Simulation summary

Crystal & System & Functional & Remark & Binding energy of the Co 2p3/2 photoemission line (zero at the Fermi level, calibrated using one measured line) [eV] \\
\hline
Co(0001) (clean surface) & surface Co atom (bonded to 9 Co, and to C and Mo of the adsorbate; 0.1 Å above the adsorbate-free surface's top heavy atom; one of 3 alike) beside the adsorbed product of the step Mo(CO)6 → Mo(CO)5* + CO*, adsorption density 1.19 nm⁻² & RPBE ΔSCF on r2SCAN+rVV10 geometries & its lab check passed, but had no case like this; its calibration, in a metal, may not carry over; the product may have lower forms; about the mean of a spin-split line & 778.18 \\